O dangling bond (backed by one Si) near the interface of SiO2 on Si(001) under 1.5% biaxial compression, in the amorphous SiO₂, 5.4 Å away from interface 1
functional: hybrid DFT (HSE06)
remark: one site in one model; one charge is only metastable; a nearby site is lower; a lower state of another sort isn't counted; this method missed its lab check
thermodynamic charge-state transition energy (0/-1) from the top of the silicon valence band: -0.23 eV
separation of the Si conduction-band bottom from the 0/-1 charge-state transition level, E_CBM − ε: 1.18 eV
0/-1 CTL referenced to the VBM of amorphous SiO₂: 3.61 eV
thermodynamic transition level (0/-1), energy below the conduction band minimum of amorphous SiO₂: 3.86 eV

an O vacancy near the interface of HfO2/SiO2 on Si(001), 1.6 Å into the amorphous HfO2 from interface 2, the first interface of SiO2 with HfO2, at a site bonded to 3 Hf
functional: hybrid DFT (HSE06)
remark: one site in one model; one charge is only metastable; the glass itself may hold the carrier; the defect moves or rebonds away from this site; a lower structure may be missing; this method missed its lab check
thermodynamic charge-state transition energy (+2/+1) from the top of the silicon valence band: 1.59 eV
separation of the Si conduction-band bottom from the +2/+1 charge-state transition level, E_CBM − ε: -0.46 eV
+2/+1 CTL referenced to the VBM of amorphous SiO₂: 5.09 eV
thermodynamic transition level (+2/+1), energy below the conduction band minimum of amorphous SiO₂: 2.38 eV
+2/+1 CTL referenced to the VBM of amorphous HfO₂: 4.78 eV
thermodynamic transition level (+2/+1), energy below the conduction band minimum of amorphous HfO₂: 0.77 eV